Formula	Space group	Method	Result
rhombohedral NiMn₂V₃(PO₄)₆	R3	r2SCAN+U	other spins edge below the valence band top 0.21 eV; other spins edge above the conduction band bottom 0.00 eV
tetragonal Ca₂RuIr₃Ga₄	P4̄m2	r2SCAN	reflectance (450 nm) 57 %; reflectance (550 nm) 60 %; reflectance (633 nm) 63 %; reflectance (650 nm) 63 %